Computed values

Se3Te2 (No. 9), +3.6% biaxial strain parallel to (001)
functional: MGGAC
harmonic mean of the directional hole effective masses: 0.963 mₑ

TiAlO3 (No. 62)
functional: r2SCAN
reflectivity at 589 nm: 10.04 %
refractive index at 589 nm: 1.922
optical constant k at λ = 589 nm: 0.086
refractive index at 193 nm: 2.448
optical constant k at λ = 193 nm: 1.171